Simulation summary

CO adsorption complex on clean Ru(101̄0), intact molecule, surface coverage 1.09 nm^-2 / rev-vdW-DF2 / shortest bond from adsorbate C to surface Ru 1.88 Å
HCHO adsorbed on RuAl(110) exposing both Al and Ru atoms / rev-vdW-DF2 / shortest C–Ru bond length between adsorbate and surface 2.14 Å / shortest H–Ru bond length between adsorbate and surface 1.80 Å / shortest O–Al bond length between adsorbate and surface 1.90 Å / shortest O–Ru bond length between adsorbate and surface 2.26 Å / r_max(C–H), adsorbate-internal bonds 1.23 Å / length of the C–O bond in the adsorbed state 1.38 Å
CO adsorbed at the bare (110) facet of RuO₂, intact molecule, surface coverage 0.85 nm^-2 / rev-vdW-DF2 / shortest bond from adsorbate C to surface Ru 1.90 Å